Computed values

Calculations on the mercury beryllium sulfide HgBe$_4$S$_5$ (space group I$\bar{4}$) with HSE06+BSE yield a reflectance at 589 nm of 19.68 % and a refractive index at 589 nm of 2.595.
Calculations on WRh$_3$ intermetallic (space group P6$_3$/mmc) with DFT (PBEsol) yield a reflectance at 589 nm of 64.20 %, an extinction coefficient at 589 nm of 4.356 and a refractive index at 193 nm of 0.988.
Calculations on Mg$_6$Rh$_2$Pt intermetallic (space group P$\bar{3}$m1) (ε$_{biax}$ = -1% in the (0001) plane) with DFT (r2SCAN) yield a reflectance at 589 nm of 56.20 %, a refractive index at 589 nm of 2.208, an extinction coefficient at 589 nm of 3.142, a refractive index at 193 nm of 0.990 and an extinction coefficient at 193 nm of 1.641.
With r2SCAN-L, we obtain for Ga3Al3N5P (space group Pmm2) (-1.5% uniaxial strain along [010], other dimensions held) a reflectance at 589 nm of 18.55 %, a refractive index at 589 nm of 2.510, an extinction coefficient at 589 nm of 0.078, a refractive index at 193 nm of 2.598 and an extinction coefficient at 193 nm of 1.891.
With DFT (r2SCAN), we obtain for ordered Cd$_{0.25}$Zn$_{0.75}$O (space group P$\bar{4}$m2) (ε$_{biax}$ = -1.5% in the (001) plane) a reflectance at 589 nm of 13.31 %, a refractive index at 589 nm of 2.006, an extinction coefficient at 589 nm of 0.468, a refractive index at 193 nm of 1.907 and an extinction coefficient at 193 nm of 0.493.
With LAK, we obtain for Al$_2$GaN$_2$As (space group P3m1) a reflectance at 589 nm of 14.21 %, a refractive index at 589 nm of 2.202, an extinction coefficient at 589 nm of 0.115, a refractive index at 193 nm of 2.455 and an extinction coefficient at 193 nm of 2.066.
With WC, we obtain for magnesium indium telluride (MgIn$_2$Te$_4$) (space group I422) (at a pressure of 4 GPa) a reflectance at 589 nm of 47.78 %, a refractive index at 589 nm of 4.686, an extinction coefficient at 589 nm of 1.887, a refractive index at 193 nm of 1.227 and an extinction coefficient at 193 nm of 2.245.
Calculations on Zr3Ir2PdGaAl2 (space group Amm2) with DFT (r2SCAN) yield a reflectance at 589 nm of 53.98 %, a refractive index at 589 nm of 3.923, an extinction coefficient at 589 nm of 3.141, a refractive index at 193 nm of 1.312 and an extinction coefficient at 193 nm of 2.332.